| formula | system | theory | remark | result |
|---|---|---|---|---|
| clean Pt(111) surface | surface Pt atom (bonded to 9 Pt, and to F of the adsorbate; 0.1 Å above the adsorbate-free surface's top heavy atom; one of 2 alike) beside reacted XeF2 (split into Xe (on Pt) and 2 × F (on Pt)), areal coverage of 0.94 per square nanometer | r²SCAN ΔSCF on r²SCAN+rVV10 geometries | its lab check passed, but had no case like this; other products may be lower | Pt 4f7/2 core-level binding energy relative to EF (calibrated against one experimental peak) 71.49 eV; Pt 4f7/2 core-level shift with respect to the substrate line 0.43 eV; initial-state contribution to the Pt 4f7/2 core-level shift relative to the substrate peak 0.34 eV; core-hole screening contribution to the Pt 4f7/2 BE shift relative to the substrate signal 0.09 eV |
| clean Ta(110) surface | Pt atom (in C8H13Pt; bonded to 3 C, and to 4 Ta of the surface) of reacted Pt(MeCp)Me3 (split into C8H13Pt (on Ta) and CH3 (on Ta)), areal coverage of 0.81 per square nanometer | PBEsol ΔSCF on r²SCAN+rVV10 geometries | its lab check passed, but had no case like this; its calibration, in a metal, may not carry over; other products may be lower; less sure for a transition metal in a compound | Pt 4f7/2 core-level binding energy relative to EF (calibrated against one experimental peak) 72.23 eV |
| clean Rh(111) surface | Pt atom (bonded to 4 C, and to 3 Rh of the surface) of intact adsorbed Pt(MeCp)Me3, areal coverage of 1.01 per square nanometer | PBEsol ΔSCF on r²SCAN+rVV10 geometries | its lab check passed, but had no case like this; partly dissociated, with a bond stretched by over 18%; its calibration, in a metal, may not carry over; less sure for a transition metal in a compound | Pt 4f7/2 core-level binding energy relative to EF (calibrated against one experimental peak) 72.25 eV |